Simulation summary

| Compound | Symmetry | Method | Result | measured |
|---|---|---|---|---|
| Hf2SeBr5 | Cm | rev-vdW-DF2 | density 6.00 g/cm3; E_compound − E_competing phases 67 meV/atom; D(EF) 0.21 per eV per atom | - |
| Nb2KS4 | Pmm2, no. 25 | r²SCAN | density 3.69 g/cm3; cohesive energy per atom 5.08 eV atom⁻¹; D(EF) 0.371 per eV per atom | - |
| KAlBr4 | I41/a | r²SCAN+rVV10 | density 3.28 g/cm3; E_compound − E_competing phases 20 meV/atom; cohesive energy per atom 3.32 eV atom⁻¹ | - |
| RhCuO2 | P6_3/mmc, no. 194 | r²SCAN | density 7.04 g/cm3; E_compound − E_competing phases -36 meV/atom; cohesive energy per atom 4.56 eV atom⁻¹ | - |
| α-calcium metasilicate | C2/c, no. 15 | r²SCAN | density 2.92 g/cm3; E_compound − E_competing phases 17 meV/atom; cohesive energy per atom 6.31 eV atom⁻¹ | CaSiO3 (wollastonite, triclinic, P-1): density 2.915 g/cm³ |
| Pd3Lu2Ca | P4/mmm, no. 123 | r²SCAN | density 9.51 g/cm3; E_compound − E_competing phases -3 meV/atom; cohesive energy per atom 4.72 eV atom⁻¹; D(EF) 0.53 per eV per atom | - |
| PbGaBeAu2 | P4/nmm, no. 129 | r²SCAN | density 11.98 g/cm3; E_compound − E_competing phases 99 meV/atom; cohesive energy per atom 3.31 eV atom⁻¹; D(EF) 0.37 per eV per atom | - |
| V3CrP4 | P-6m2 | r²SCAN | density 5.23 g/cm3; E_compound − E_competing phases 93 meV/atom; cohesive energy per atom 4.62 eV atom⁻¹; D(EF) 0.39 per eV per atom | - |